First-principles data

DFT (r2SCAN) gives AgCuCdSiTe4 in I-4 a lattice thermal conductivity along the most conductive direction at 300 K (BTE, r2SCAN) of 2.21 W/m·K.
DFT (r2SCAN) gives Cu2MgSiSe2S2 in C2 a lattice thermal conductivity along the most conductive direction at 300 K (BTE, r2SCAN) of 4.91 W/m·K, an isotopically pure average lattice thermal conductivity at 300 K (r2SCAN, BTE) of 4.54 W/m·K, a proportion of heat-carrying phonon scattering due to four-phonon interactions in an r2SCAN BTE calculation at 300 K of 12.3 %, a mean free path above which phonons carry half of the heat at 300 K (Boltzmann transport, r²SCAN) of 132.3 nm, an aa component of the lattice thermal conductivity tensor at 300 K (BTE with r2SCAN force constants) of 4.52 W/m·K and a r2SCAN lattice thermal conductivity κ_L in the b direction at 300 K from the phonon Boltzmann equation of 4.52 W/m·K.
DFT (r2SCAN) gives Ba3SrMg2Si4O14 in #8 a lattice thermal conductivity along the most conductive direction at 300 K (BTE, r2SCAN) of 3.07 W/m·K.
r²SCAN+rVV10 predicts that Sn3O4 in #14 has a lattice thermal conductivity along the most conductive direction at 300 K (BTE, r2SCAN) of 13.16 W/m·K.
DFT (r2SCAN) gives ZnBeSe2 in #122 a lattice thermal conductivity along the most conductive direction at 300 K (BTE, r2SCAN) of 18.13 W/m·K.
DFT (r2SCAN) gives Na2Bi4O7 in #15 a lattice thermal conductivity along the most conductive direction at 300 K (BTE, r2SCAN) of 1.54 W/m·K.
DFT (r2SCAN) predicts that Ag2MgGeO4 in Pc (temperature: 300) has a lattice thermal conductivity along the most conductive direction at 300 K (BTE, r2SCAN) of 0.81 W/m·K, an isotopically pure average lattice thermal conductivity at 300 K (r2SCAN, BTE) of 0.75 W/m·K, a proportion of heat-carrying phonon scattering due to four-phonon interactions in an r2SCAN BTE calculation at 300 K of 29.7 %, a mean free path above which phonons carry half of the heat at 300 K (Boltzmann transport, r²SCAN) of 1.2 nm, an aa component of the lattice thermal conductivity tensor at 300 K (BTE with r2SCAN force constants) of 0.81 W/m·K and a r2SCAN lattice thermal conductivity κ_L in the b direction at 300 K from the phonon Boltzmann equation of 0.66 W/m·K.
DFT (r2SCAN) predicts that Ca5Ge3O11 in #2 has a lattice thermal conductivity along the most conductive direction at 300 K (BTE, r2SCAN) of 2.34 W/m·K.